Bi1 Sb1 Se1 Te2 (P1), neutral missing tellurium atom (site 4 of 4), vs. pure elements, 30 atoms/cell
functional: PET-OMat-S (machine-learned potential)
formation enthalpy: 1.54 eV